Calculated properties

glassy As2Se3, reaction As-As + H2 → As-H + H-As of one molecule with one As-As bond, at one 2.54 Å bond picked as typical, with the attacked As bonded to 2 Se and 1 As, and the leaving As to 2 Se and 1 As at angles of 86° and 96° to the bond, before the molecule comes | r²SCAN+rVV10 (remark: a learned potential made the glass) | net Bader charge of the arsenic atom under attack 0.36 e | partial charge (Bader) on the leaving As 0.36 e